At the PBEsol level, a neutral missing As atom (site 4 of 4) in monoclinic InGa4As4Sb (space group Cm, No. 8) (30-atom cell, from the pure elements) shows a formation energy of 3.11 eV.
At the r2SCAN level, a neutral Mg interstitial in MgY2Sc (space group P4mm) (32-atom cell, from the pure elements) shows a formation energy of 1.56 eV.
At the r2SCAN+D3(BJ)-ATM level, a neutral Rb-on-K antisite in RbK2I3 (space group P-3m1) (24-atom cell, from the pure elements) shows a formation energy of -0.01 eV.
At the PBEsol level, a neutral Pt vacancy (site 1 of 5) in Sc3HfPt12 (space group P4/mmm) (32-atom cell, from the pure elements) shows a formation energy of 2.45 eV.
According to r2SCAN+D3(BJ), a neutral As vacancy in NaScAs2O7 (space group C2) (33-atom cell, from the pure elements) has a formation energy of 9.35 eV.
According to optB88-vdW, a neutral Sc-on-Zr antisite in hexagonal Sc3Zr3FeBi2 (space group P-62m, No. 189) (27-atom cell, from the pure elements) (remark: doubtful: it includes the strain energy of another functional's geometry) has a formation energy of -0.48 eV.
According to r2SCAN, a neutral Mg-on-Au antisite in tetragonal MgAuCu2 (space group P4/mmm, No. 123) (32-atom cell, from the pure elements) has a formation energy of 0.90 eV.
According to SevenNet-l3i5 (machine-learned potential), a neutral Pd vacancy in Fe3PtPd2 (space group Cmmm) (36-atom cell, from the pure elements) has a formation energy of 2.14 eV.
At the PBEsol level, a neutral missing Sc atom (next to 3 P and 3 S) in triclinic Sc6P2S3O (space group P-1, No. 2) (36-atom cell, from the pure elements) shows a formation energy of 3.02 eV.
At the HSE06 level, a neutral As interstitial in La4BiAsSe2 (space group P2/m) (32-atom cell, from the pure elements) (remark: doubtful: it includes the strain energy of another functional's geometry) shows a formation energy of 1.75 eV.
At the MACE-MPA-0 (machine-learned potential) level, a neutral O interstitial in LiAgPb2Cl6 (space group R3) (40-atom cell, from the pure elements) shows a formation energy of 0.61 eV.
At the r2SCAN level, a neutral Fe vacancy (14-fold site) in Fe4CoAl (space group P4/mmm) (24-atom cell, from the pure elements) shows a formation energy of 1.16 eV.
According to r2SCAN, a neutral missing Pt atom (10-fold site) in monoclinic Pt3Ni5GeSi3 (space group Pm, No. 6) (24-atom cell, from the pure elements) (remark: doubtful: a label or description may not fit the structure that was computed) has a formation energy of 1.34 eV.
According to PET-OMat-S (machine-learned potential), a neutral missing Te atom (site 3 of 3) in monoclinic Zn6S2SeTe3 (space group Cm, No. 8) (36-atom cell, from the pure elements) has a formation energy of 2.42 eV.
According to SCAN, a neutral missing Pd atom in cubic SrPd4Ag (space group F-43m, No. 216) (24-atom cell, from the pure elements) (remark: doubtful: it includes the strain energy of another functional's geometry) has a formation energy of 1.50 eV.
At the r2SCAN level, a neutral missing Ag atom in monoclinic AgCu7 (space group P2/m, No. 10) (32-atom cell, Cu-rich) shows a formation energy of 0.98 eV.